Calculated properties

formula  space group  case  functional  remark  result
Sc2InAlN4  P4/mmm  (110) surface, 8.9 Å film  HSE06 hybrid DFT  -  mean distance to the nearest neighbour 2.096 Å; distance between the film's outermost nuclei 6.926 Å; shortest distance between two atoms 1.971 Å
(100)-oriented orthorhombic HfSbTe surface  No. 71  5.8 Å thin film  TM  doubtful  work function 3.95 eV
GaAl3AsSb3  P3m1  (11-20) surface, 8.5 Å film  sX-LDA  -  ionization potential 5.52 eV
(010)-oriented monoclinic Al₆NiTi surface  No. 12  7.8 Å thin film  DFT-LDA  doubtful: it includes the strain energy of another functional's geometry  surface energy 1.61 J/m²